Calculated properties

Within phonons alone in r2SCAN, at 300 K, Ir2TaAl in I4/mmm is found to have an electron mean free path λ at 300 K (r2SCAN) of 11.6 nm.